Computed values

## 1T-LiTiS2 (space group P-3m1), (10-12) surface, ending in S over LiTi
r²SCAN results
E_vac − EF: 4.05 eV

## orthorhombic AgCuNi₂F₈ (silver copper nickel fluoride) (space group Cmmm), (1 1 0) slab, top layer 2 F, then 2 Ni
r²SCAN results
E_vac − EF: 7.39 eV

## orthorhombic La₄AlSi₃ (lanthanum aluminum silicide) (space group Pmm2), (1 0 0) slab, top layer La₂AlSi, then La₂Si₂
r²SCAN results
E_vac − EF: 2.89 eV

## V3Sn (space group Pm-3n), (110) surface, ending in half a plane of V over V
r²SCAN results
E_vac − EF: 4.07 eV

## hexagonal Ni₂Ge (nickel germanide) (space group P6₃/mmc), (101̄0) slab, top layer NiGe, then 2 Ni
r²SCAN results
E_vac − EF: 4.84 eV

## L21 Cu₂HfAl(1 1 1) surface, top layer a half layer of Cu, then Al
r²SCAN results
E_vac − EF: 4.08 eV

## hexagonal MgNi₆Si₆ (magnesium nickel silicide) (space group P6/mmm), (0001) slab, top layer MgSi₂, then 3 Ni
r²SCAN results
E_vac − EF: 4.32 eV

## tetragonal La-Au-Ga-Al compound La₂AuGaAl₆(1 1 2) surface (space group P4mm), top layer AuGa, then La₂Al₄
r²SCAN results
E_vac − EF: 3.96 eV

## orthorhombic Ti₃Ta₃Si₄ (titanium tantalum silicide) (space group Amm2), (1 1 3) slab, top layer Ti, then 2 Si
r²SCAN results
E_vac − EF: 4.38 eV

## cubic La₄Sb₃ (lanthanum antimonide) (space group I4̄3d), (1 0 0) slab, top layer 2 La, then 2 Sb
r2SCAN+rVV10 results
E_vac − EF: 2.88 eV

## orthorhombic SrLa₃Te₄ (strontium lanthanum telluride) (space group Cmmm), (1 1 0) slab, top layer a half layer of SrLa, then 2 Te
r2SCAN+rVV10 results
E_vac − EF: 2.95 eV

## trigonal Sc₉Al₃N₂ (scandium aluminum nitride) (space group P3̄m1), (0001) slab, top layer Sc₃Al, then N, Sc₃Al and N
r²SCAN results
E_vac − EF: 3.84 eV

## tetragonal Mg₂VRh₅B₂ (magnesium vanadium rhodium boride) (space group P4/mbm), (1 1 0) slab, top layer B, then MgRh₂
r²SCAN results
E_vac − EF: 4.30 eV

## murchisite (Cr5S6) (space group P-31c), (10-10) surface, ending in Cr3S4 over Cr4S4
r²SCAN results
E_vac − EF: 4.72 eV

## tetragonal Ca-Ga-Al compound CaGa₂Al₂(1 1 2) surface (space group I4/mmm), top layer Ga, then CaAl₂
r²SCAN results
E_vac − EF: 3.97 eV

## tetragonal Ba₄InP₄ (barium indium phosphide) (space group P4₂/nmc), (0 0 1) slab, top layer 2 Ba, then 2 P
r2SCAN+rVV10 results
E_vac − EF: 3.72 eV